Calculated properties

monoclinic Sn4NaS8 in C2/m, #12 by r2SCAN+rVV10 -> shear modulus 15 GPa, Young's modulus of elasticity 39 GPa
MgCdSe2 in P-4m2 by r2SCAN+rVV10 -> shear modulus 16 GPa, Young's modulus of elasticity 43 GPa
monoclinic Sc2MgS3 in C2/m, #12 by r2SCAN -> shear modulus 58 GPa, Young's modulus of elasticity 145 GPa
SrGa2O4 in P21/c by r2SCAN -> shear modulus 38 GPa, Young's modulus of elasticity 98 GPa
orthorhombic RuZr3O in Pnma, #62 by r2SCAN -> shear modulus 74 GPa, Young's modulus of elasticity 193 GPa
tetragonal ThYN2 in P4/mmm, #123 by r2SCAN -> shear modulus 103 GPa, Young's modulus of elasticity 259 GPa
tetragonal Ru2MgSc3 in P4/mmm, #123 by PBEsol -> shear modulus 44 GPa, Young's modulus of elasticity 112 GPa
orthorhombic InZn2Zr2 in Cmmm, #65 by r2SCAN -> shear modulus 66 GPa, Young's modulus of elasticity 164 GPa
tetragonal GaMg2CuSe4 in I-42m, #121 by r2SCAN -> shear modulus 22 GPa, Young's modulus of elasticity 59 GPa
monoclinic FeCuBi2O6 in P2_1/c, #14 by r2SCAN+U -> shear modulus 71 GPa, Young's modulus of elasticity 188 GPa
hexagonal Zr3C2S in P6_3/mmc, #194 by r2SCAN -> shear modulus 130 GPa, Young's modulus of elasticity 318 GPa
CoPtO2 in R-3m by r2SCAN -> shear modulus 118 GPa, Young's modulus of elasticity 308 GPa
rhombohedral strontium orthoborate (Sr3(BO3)2) in R-3c, #167 by r2SCAN -> shear modulus 21 GPa, Young's modulus of elasticity 57 GPa
orthorhombic Al2Sr3Si2 in Immm, #71 by r2SCAN -> shear modulus 34 GPa, Young's modulus of elasticity 82 GPa
orthorhombic Mn2Cu3Ca4O4S4 in Ibam, #72 by r2SCAN -> shear modulus 56 GPa, Young's modulus of elasticity 142 GPa
tetragonal Ir4SrB4 in P4_2/n, #86 by r2SCAN -> shear modulus 86 GPa, Young's modulus of elasticity 230 GPa
rhombohedral Ag5Pt3 in R-3m, #166 by r2SCAN -> shear modulus 47 GPa, Young's modulus of elasticity 128 GPa
tetragonal ZnCa2N2 in I4/mmm, #139 by r2SCAN -> shear modulus 49 GPa, Young's modulus of elasticity 124 GPa
trigonal Mn3K6Br14 in P3, #143 by r2SCAN+rVV10 -> shear modulus 5 GPa, Young's modulus of elasticity 12 GPa
orthorhombic CdMg2TeSe2 in Cmc2_1, #36 by r2SCAN+rVV10 -> shear modulus 15 GPa, Young's modulus of elasticity 40 GPa
Co4Ni3 in R-3m by r2SCAN+rVV10 -> shear modulus 109 GPa, Young's modulus of elasticity 283 GPa
monoclinic Rb2TeF7 in C2/c, #15 by r2SCAN -> shear modulus 6 GPa, Young's modulus of elasticity 14 GPa
orthorhombic Hf3B4 in Immm, #71 by r2SCAN -> shear modulus 203 GPa, Young's modulus of elasticity 468 GPa
mitrofanovite Pt3Te4 by r2SCAN+rVV10 -> shear modulus 35 GPa, Young's modulus of elasticity 89 GPa
LaZrRh in P4/nmm by r2SCAN+D4 -> shear modulus 21 GPa, Young's modulus of elasticity 60 GPa
orthorhombic gadolinium ditelluride (GdTe2) in Immm, #71 by r2SCAN -> shear modulus 21 GPa, Young's modulus of elasticity 55 GPa
monoclinic NbCoO4 in C2/m, #12 by r2SCAN+rVV10 -> shear modulus 80 GPa, Young's modulus of elasticity 212 GPa
tetragonal GaAu3Pd4 in P4/mmm, #123 by r2SCAN+rVV10 -> shear modulus 37 GPa, Young's modulus of elasticity 103 GPa
monoclinic GaCo5 in C2/m, #12 by r2SCAN -> shear modulus 77 GPa, Young's modulus of elasticity 203 GPa
tetragonal PdRe2Ti3 in P4/mmm, #123 by r2SCAN -> shear modulus 86 GPa, Young's modulus of elasticity 227 GPa
melilite-type MnSr2Ge2O7 by r2SCAN+U -> shear modulus 30 GPa, Young's modulus of elasticity 81 GPa
orthorhombic ZrAsTe in Immm, #71 by r2SCAN+rVV10 -> shear modulus 47 GPa, Young's modulus of elasticity 116 GPa